DFT results

[r2SCAN] Cr1 Mn1 Nb2 (110) surface [No. 225], film thickness 6.5 Å: DOS within ~0.2 eV of EF = 0.749 states/eV per atom, electron spin polarization in an energy window around EF = -35.90 %, maximum local spin moment = 3.025 μB
[r2SCAN] fluorite-type PtSn₂ (110) surface, film thickness 11.4 Å: DOS within ~0.2 eV of EF = 0.395 states/eV per atom
[vdW-DF3-opt1] V3C2 [Cmcm], (010) surface, 18.6 Å film: DOS within ~0.2 eV of EF = 0.579 states/eV per atom
[optB86b-vdW] HfZrCSi [P4/mmm]: DOS within ~0.2 eV of EF = 0.186 states/eV per atom, average electron speed at the Fermi level = 4.237 10⁵ m/s
[HSE06] Rh2 Y1 Zn4 (100) surface [No. 136], film thickness 11.0 Å: DOS within ~0.2 eV of EF = 0.257 states/eV per atom
[PBEsol] Ni1 Sn2 (010) surface [No. 62], film thickness 4.0 Å (remark: doubtful): DOS within ~0.2 eV of EF = 0.729 states/eV per atom
[HISS] Ir4 Sc3 Ti1 [No. 123]: DOS within ~0.2 eV of EF = 0.262 states/eV per atom
[HSE06] Al2 Pt1 Y1 Zn1 (100) surface [No. 107], film thickness 12.2 Å: DOS within ~0.2 eV of EF = 0.548 states/eV per atom